## Ca₃ZnAl₃Sn₂(101̄0) surface (space group P6̄2m, no. 189), 18.8 Å film
r2SCAN meta-GGA results
density of states within about 0.2 eV of the Fermi energy: 0.385 states/eV per atom

## RuIrPd(112̄0) surface (space group P3m1, no. 156), 8.1 Å film
GGA-PBEsol results
density of states within about 0.2 eV of the Fermi energy: 1.331 states/eV per atom

## BaCu₂Si(101̄0) surface (space group P6₃/mmc, no. 194), 3.6 Å film
optB88-vdW results
remark: doubtful
density of states within about 0.2 eV of the Fermi energy: 0.382 states/eV per atom

## HfCoAl₂(001) surface (space group Cmcm, no. 63), 9.9 Å film
GGA-PBEsol results
density of states within about 0.2 eV of the Fermi energy: 0.510 states/eV per atom

## ZrGa₂Al₃(001) surface (space group C2/c, no. 15), 3.9 Å film
r2SCAN+SOC results
density of states within about 0.2 eV of the Fermi energy: 0.404 states/eV per atom

## Pt₂Ni₂Cu₅Al (space group C2, no. 5)
HISS results
density of states within about 0.2 eV of the Fermi energy: 0.280 states/eV per atom

## Nb₂Rh (space group I4/mcm, no. 140)
SCAN+rVV10 results
density of states within about 0.2 eV of the Fermi energy: 0.802 states/eV per atom

## Ta₄Cr, thin film exposing the (100) face, about 7 Å thick ({210} on the underlying cubic axes), with V for the outermost Ta
HSE06 hybrid DFT results
density of states within about 0.2 eV of the Fermi energy: 0.693 states/eV per atom
degree of spin polarisation around E_F: -23.08 %

## Ta₂NbMo₈(001) surface (space group C2/m, no. 12), 20.5 Å film
GGA-PBEsol results
density of states within about 0.2 eV of the Fermi energy: 0.660 states/eV per atom

## Si2Te3 (space group P-31m)
r2SCAN+rVV10 results
density of states within about 0.2 eV of the Fermi energy: 0.351 states/eV per atom

## Ti₂VGe₆(001) surface (space group C222, no. 21), 13.4 Å film
HSE06 hybrid DFT results
density of states within about 0.2 eV of the Fermi energy: 0.488 states/eV per atom

## LaZr2Ga2 (space group I4/mmm), (100) surface, 8.5 Å film
r2SCAN+SOC results
density of states within about 0.2 eV of the Fermi energy: 1.339 states/eV per atom

## Ni₂AuIn₂(100) surface (space group P4/mbm, no. 127), 10.3 Å film
HSE06 hybrid DFT results
density of states within about 0.2 eV of the Fermi energy: 0.393 states/eV per atom

## Zr₃Ti₃SiAs₂(101̄0) surface (space group P6̄2m, no. 189), 17.9 Å film
DFT-LDA results
density of states within about 0.2 eV of the Fermi energy: 0.711 states/eV per atom

## W₅Mo₄, thin film exposing the (100) face, about 9 Å thick
HSEsol+SOC results
density of states within about 0.2 eV of the Fermi energy: 0.795 states/eV per atom

## Ni3Sn (space group P63/mmc), (0001) surface, 4.2 Å film
GGA-PBEsol results
density of states within about 0.2 eV of the Fermi energy: 1.618 states/eV per atom

## Fe₂CoPtB₂(110) surface (space group Fmm2, no. 42), 3.7 Å film
GGA-PBEsol results
density of states within about 0.2 eV of the Fermi energy: 0.816 states/eV per atom
degree of spin polarisation around E_F: -46.22 %
highest spin moment of any atom: 2.623 μB

## Mg3Y2Au4 (space group P-3m1)
GGA-PBEsol results
density of states within about 0.2 eV of the Fermi energy: 0.559 states/eV per atom
arithmetic mean of the Voigt and Reuss shear moduli: 14.88 GPa
VRH Young's modulus: 42.03 GPa
single-crystal elastic constant C11: 132.3 GPa
single-crystal elastic constant C12: 64.35 GPa
single-crystal elastic constant C13: 67.40 GPa

## MgLa₃Al(001) surface (space group Cmcm, no. 63), 10.9 Å film
r2SCAN+D3(BJ)+SOC results
density of states within about 0.2 eV of the Fermi energy: 0.923 states/eV per atom

## Sc₂Ag₂C, thin film exposing the (112̄0) face, about 10 Å thick (on the ordered crystal's own axes)
r2SCAN meta-GGA results
density of states within about 0.2 eV of the Fermi energy: 0.467 states/eV per atom

## Pt₃Ag₂, thin film exposing the (0001) face, about 12 Å thick, with Ru for the outermost Pt
HSE06 hybrid DFT results
density of states within about 0.2 eV of the Fermi energy: 0.536 states/eV per atom
degree of spin polarisation around E_F: -37.67 %
highest spin moment of any atom: 1.885 μB

## MnGaSn(001) surface (space group I4/mmm, no. 139), 6.1 Å film
v2-sregTM results
density of states within about 0.2 eV of the Fermi energy: 0.583 states/eV per atom
degree of spin polarisation around E_F: 8.21 %
highest spin moment of any atom: 3.246 μB

## Fe₄Zn₃ (space group I4/mmm, no. 139)
GGA-PBEsol results
density of states within about 0.2 eV of the Fermi energy: 0.936 states/eV per atom
degree of spin polarisation around E_F: 12.82 %
arithmetic mean of the Voigt and Reuss shear moduli: 56.87 GPa
VRH Young's modulus: 149.2 GPa
single-crystal elastic constant C11: 156.2 GPa
single-crystal elastic constant C12: 113.4 GPa

## Au₂AgIn(100) surface (space group I4̄m2, no. 119), 8.2 Å film
HSEsol+SOC results
remark: doubtful
density of states within about 0.2 eV of the Fermi energy: 0.320 states/eV per atom